Be13C5N2 (I-4m2) | PBE | net magnetization 0.0 μ_B/atom
GaZrTe (I4/mmm, tetragonal) | r²SCAN | ρ_calc 7.35 g/cm³ | E_hull (compound itself excluded from the hull) 53 meV per atom | cohesive energy 4.39 eV/atom | total density of states (TDOS) at EF 0.31 per eV per atom
MgMnO3 (R3c, rhombohedral) | r2SCAN+U | maximum spin polarization of the current over all directions 0.0 % | maximal altermagnetic spin-splitting energy 0.00 eV | average altermagnetic spin splitting 0.000 eV | stabilization energy of the best altermagnetic state over the best non-altermagnetic state -32.7 meV per magnetic atom
TiCl2F (P42/mmc, tetragonal) | HSE06+D3 | theoretical minimum vertical gap between the valence and conduction bands 2.86 eV | ρ_calc 2.86 g/cm³